Computed values

Compound, Case, Theory, Remark, Segregation energy ΔE_seg from a bulk Cu substitutional site (negative if bound) [eV]
fluorine at the Σ3 (111)[1-10] symmetric tilt grain boundary in fcc copper, "X_Cu substitutional at the GB, distance to GB plane 2.1 Å, one X atom per 0.66 nm²", r2SCAN, this method missed its lab check, 0.00